A (11-20) slab of AuSbSn₂ (space group R3m) (thickness t = 6.2 Å) was studied in BEEF-vdW, where its E_vac − E_F equals 4.46 eV.